r2SCAN meta-GGA run on Pd4Au3 (space group Immm), species: F2 finished: energy given off on taking up F2 = 4.24 eV per molecule, mass that the first step takes up as F2 = 3.7 %